DFT results

Task: estimate the r2SCAN meta-GGA result for BaSrRhGe (barium strontium rhodium germanide) [R3m] (-1% biaxial strain parallel to (0001)).
Answer: lattice constant a 4.301 Å, lattice constant c 25.95 Å, density 4.800 g/cm³, mean distance to the nearest neighbour 2.873 Å, shortest distance from Ge to its first shell of neighbours 2.484 Å and longest distance from Ge to its first shell of neighbours 2.484 Å

Task: estimate the GGA-PBEsol result for the Mn-Fe-Pt-Ni compound MnFe2PtNi2 [P4mm] (+2% biaxial strain parallel to (001)) (remark: doubtful).
Answer: lattice constant a 2.669 Å, lattice constant c 10.22 Å, density 10.92 g/cm³, mean distance to the nearest neighbour 2.508 Å, shortest distance from Pt to its first shell of neighbours 2.644 Å and longest distance from Pt to its first shell of neighbours 2.687 Å